Simulation summary

[HSE06] ferroelectric LiTaO3, Mn_Li (remark: this charge state isn't settled): nearest-neighbour Mn–O distance, charge state +3 = 1.91 Å, Δr(Mn) from the lattice site, q = +3 = 0.30 Å, nearest-neighbour Mn–O distance, charge state +2 = 1.93 Å, Δr(Mn) from the lattice site, q = +2 = 0.20 Å, nearest-neighbour Mn–O distance, charge state +1 = 2.07 Å, Δr(Mn) from the lattice site, q = +1 = 0.06 Å